Computed values

Hf3NbC2Si2 (No. 156) was studied in HSE, where its density of states within about 0.4 eV of the Fermi level equals 0.347 states/eV per atom.

Co5Ni2Al7 (No. 2) was studied in HSEsol, where its density of states within about 0.4 eV of the Fermi level equals 0.249 states/eV per atom, its spin polarisation near the Fermi level equals 10.42 % and its largest spin moment on one atom equals 1.147 μB.

Within optB88-vdW, CsCl-type RuSi is found to have a density of states within about 0.4 eV of the Fermi level of 0.158 states/eV per atom.

The (11-20) surface of SrPdSb (P63/mmc) (6.7 Å film) was studied in HSE, where its density of states within about 0.4 eV of the Fermi level equals 0.651 states/eV per atom.

CrIr3 (P63/mmc) was studied in GGA-PBEsol, where its density of states within about 0.4 eV of the Fermi level equals 0.842 states/eV per atom and its largest spin moment on one atom equals 0.000 μB.

Within HISS, a neutral missing C atom (site 4 of 5) in Ti3TaWC5 (No. 160) (40 atoms per supercell) is found to have a density of states within about 0.4 eV of the Fermi level of 0.195 states/eV per atom.

Within HSE, NbMoCr4 (No. 216) is found to have a density of states within about 0.4 eV of the Fermi level of 0.886 states/eV per atom.

Within GGA-PBEsol, a neutral missing Ti atom (site 2 of 2) in ZrTi4NbN6 (No. 10) (24 atoms per supercell) is found to have a density of states within about 0.4 eV of the Fermi level of 0.355 states/eV per atom.

Within HISS, Ta substituting for Nb (site 2 of 3) in TiNb7 (I4/mmm) (1 in 28) is found to have a density of states within about 0.4 eV of the Fermi level of 1.176 states/eV per atom.

Ga substituting for Zn (site 2 of 4) in Mg3AuZn8 (R3m) (12.5% Ga) was studied in r²SCAN, where its density of states within about 0.4 eV of the Fermi level equals 0.228 states/eV per atom.

Within HISS, a neutral Ta-on-Mo antisite defect in ordered TaW1.5Mo0.5N3 (No. 156) (48 atoms per supercell) is found to have a density of states within about 0.4 eV of the Fermi level of 0.408 states/eV per atom.

Within LDA, a neutral F vacancy in Cs2HgF6 (Fm-3m) (36-atom cell) is found to have a density of states within about 0.4 eV of the Fermi level of 0.679 states/eV per atom.

Au on the Ni site (site 7 of 9) in Mn2Fe2Co3Ni9 (No. 25) (11.1% Au-doped) was studied in HSE12 (remark: doubtful: the cell isn't fully relaxed), where its density of states within about 0.4 eV of the Fermi level equals 0.215 states/eV per atom, its spin polarisation near the Fermi level equals -10.20 %, its net spin moment of the cell equals 27.6 μB and its largest spin moment on one atom equals 4.188 μB.

Mn on the Ni site in MgNi2 (No. 227) (1 of 16 replaced) was studied in TM, where its density of states within about 0.4 eV of the Fermi level equals 0.860 states/eV per atom, its spin polarisation near the Fermi level equals 1.00 % and its largest spin moment on one atom equals 3.002 μB.

Re on the Sc site in rock-salt ScS (No. 225) (1 of 16 replaced) was studied in optB88-vdW, where its density of states within about 0.4 eV of the Fermi level equals 0.523 states/eV per atom.

Within GGA-PBEsol, Cu on the Pd site (next to 4 In, 6 Pd and 4 Zn) in Pd3ZnIn2 (No. 123) (1 of 12 replaced) is found to have a density of states within about 0.4 eV of the Fermi level of 0.355 states/eV per atom.

A sheet of Ti2ZrMoSe8 was studied in HSE, where its density of states within about 0.4 eV of the Fermi level equals 0.164 states/eV per atom, its spin polarisation near the Fermi level equals 69.78 % and its largest spin moment on one atom equals 1.800 μB.

PtPd3Ag2 (No. 11) was studied in vdW-DF-C09, where its density of states within about 0.4 eV of the Fermi level equals 1.004 states/eV per atom.

MgScNi (No. 123) was studied in GGA-PBEsol, where its density of states within about 0.4 eV of the Fermi level equals 0.655 states/eV per atom.

Ge substituting for Ga in Mo2Ga2C (P63/mmc) (1 in 16) was studied in GGA-PBEsol, where its density of states within about 0.4 eV of the Fermi level equals 0.412 states/eV per atom.

Within GGA-PBEsol, a neutral Co vacancy in Ti3NbRu3Co (Amm2) (32-atom cell) is found to have a density of states within about 0.4 eV of the Fermi level of 0.664 states/eV per atom, a spin polarisation near the Fermi level of 12.50 %, a net spin moment of the cell of 2.359 μB and a largest spin moment on one atom of 0.857 μB.

Ag7Sn (Fm-3m) was studied in rev-vdW-DF2 (remark: doubtful), where its density of states within about 0.4 eV of the Fermi level equals 0.295 states/eV per atom.

A neutral P-on-Pd antisite defect (4-fold site) in La2Pd3AuP4 (No. 115) (40 atoms per supercell) was studied in vdW-DF2, where its density of states within about 0.4 eV of the Fermi level equals 0.384 states/eV per atom.

Within LDA, BaInBi4 (No. 216) (remark: doubtful) is found to have a density of states within about 0.4 eV of the Fermi level of 0.577 states/eV per atom.